First-principles data

Q: What does DFT-PBEsol give for a titanium–nitrogen defect pair (Ti(Mo)–N(S)) in molybdenite (MoS2) (No. 194) (2H, expt. lattice constants, q = -1, Cs defect symmetry)?
A: The nitrogen–titanium bond distance in the defect center is 1.963 Å.